HSE run on rhombohedral lanthanum aluminium oxide in R3̄c finished: theoretical largest eigenvalue gap in the neighborhood of the Fermi level = 5.310 eV, theoretical gap between the highest occupied and lowest unoccupied levels = 5.310 eV [experiment: band gap = 5.6 eV (perovskite)]
GGA-PBEsol run on MnIr₂Co(100) slab in I4̄m2, 3.6 Å thick film finished: E_surf = 3.02 J/m^2
GGA-PBEsol run on IrCo₄ in I4/mmm finished: length of lattice vector a = 2.561 Å, unit-cell parameter c = 17.10 Å, mass per unit volume = 12.67 g/cc, avg. NN distance rNN = 2.463 Å, minimum interatomic distance = 2.438 Å
PET-OMat-S (machine-learned potential) run on PtPd₆Ag in P4/mmm, Ni_Pt, 1 out of 4 finished: substitution energy E_sub = 0.20 eV
HSE run on ordered Ta₀.₅Nb₀.₅SiP in P4mm, neutral Va_Si, 24-atom simulation cell finished: near-Fermi-level density of states (DOS, window half-width ≈ 0.4 eV) = 0.251 states/eV per atom
GGA-PBEsol run on ordered BaSn₀.₇₅Ge₂.₂₅ in Cm finished: incompressibility = 47 GPa
GGA-PBEsol run on Ca2Pd2Au3 in C2/m, (100) surface, 13.4 Å film finished: electron work function = 3.45 eV
HSE run on NaSbS2, (001) film, about 11 Å thick finished: theoretical band gap = 0.89 eV